First-principles data

Mo4CrAlN2 (space group P-6m2) by r²SCAN -> electronic density of states near the Fermi level (within about 0.2 eV) 0.877 states/eV per atom
Pt4SiGe3 (space group Pmm2, No. 25) by PBEsol -> electronic density of states near the Fermi level (within about 0.2 eV) 0.838 states/eV per atom
Na2Hg2CaBi2 (space group R-3m), +2% biaxial strain in the (0001) plane by r²SCAN -> electronic density of states near the Fermi level (within about 0.2 eV) 0.314 states/eV per atom, half-trace of the in-plane stress tensor (compression negative) 1.320 GPa
B1 YAs by LDA -> electronic density of states near the Fermi level (within about 0.2 eV) 0.116 states/eV per atom, isotropic shear modulus μ (Hill approximation) 58.84 GPa, isotropic Young's modulus in the Voigt–Reuss–Hill (VRH) scheme 145.2 GPa, single-crystal elastic constant C11 222.2 GPa, single-crystal elastic constant C12 25.45 GPa, single-crystal elastic constant C44 41.14 GPa
ZnLiPtPd (space group I4/mmm, No. 139), on the lattice of PdPtAuZn by PBEsol -> electronic density of states near the Fermi level (within about 0.2 eV) 0.307 states/eV per atom
W7Ta (space group C2/m, No. 12), +1.6% uniaxial strain along [100] by PBEsol -> electronic density of states near the Fermi level (within about 0.2 eV) 0.395 states/eV per atom, E(ε) − E(0) 4.112 meV/atom, uniaxial normal stress (compression negative) 5.330 GPa
PdRhO2 (space group R-3m, No. 166), -1.6% uniaxial strain along [0001] by PBEsol -> electronic density of states near the Fermi level (within about 0.2 eV) 0.163 states/eV per atom, average vF 5.399 10⁵ m/s, E(ε) − E(0) 2.777 meV/atom, uniaxial normal stress (compression negative) -4.635 GPa
Pd3V2 (space group I4/mmm, No. 139) by MS0 -> electronic density of states near the Fermi level (within about 0.2 eV) 0.868 states/eV per atom
beta-MoGe2 (space group I4/mmm), +3% uniaxial strain along [100], other dimensions held by TASK -> electronic density of states near the Fermi level (within about 0.2 eV) 0.131 states/eV per atom
Rh4Co (space group I4/m, No. 87), on the lattice of IrRh4 by SCAN -> electronic density of states near the Fermi level (within about 0.2 eV) 1.265 states/eV per atom, spin polarization near the Fermi level -3.35 %, maximum local spin moment 2.264 μB
Fe2Y4Mg3 (space group P2/m, No. 10) by r²SCAN+SOC -> electronic density of states near the Fermi level (within about 0.2 eV) 0.795 states/eV per atom, maximum local spin moment 2.314 μB, magnitude of the largest atomic orbital magnetic moment 0.040 μB
Co7Fe (space group Fmmm, No. 69) by r²SCAN -> electronic density of states near the Fermi level (within about 0.2 eV) 0.620 states/eV per atom, spin polarization near the Fermi level -58.56 %, maximum local spin moment 2.862 μB, total energy with respect to the Fm-3m structure 5.47 meV/atom